* cubic CeO2, chromium-on-cerium substitution (CrCe): DD-RSH-CAM (remark: this charge state isn't settled) distance from the Cr atom to its nearest neighbour, O (charge +2) 1.63 Å, displacement of the Cr atom from the lattice site (charge +2) 0.00 Å, distance from the Cr atom to its nearest neighbour, O (charge 0) 1.75 Å, displacement of the Cr atom from the lattice site (charge 0) 0.78 Å, distance from the Cr atom to its nearest neighbour, O (charge -2) 2.01 Å, displacement of the Cr atom from the lattice site (charge -2) 0.85 Å
* HfZrO4 in Cmmm, No. 65, chromium-on-zirconium substitution (CrZr): hybrid DFT (HSE06) distance from the Cr atom to its nearest neighbour, O (charge +2) 1.68 Å, displacement of the Cr atom from the lattice site (charge +2) 0.27 Å, distance from the Cr atom to its nearest neighbour, O (charge +1) 1.67 Å, displacement of the Cr atom from the lattice site (charge +1) 0.22 Å, distance from the Cr atom to its nearest neighbour, O (charge 0) 1.92 Å, displacement of the Cr atom from the lattice site (charge 0) 0.02 Å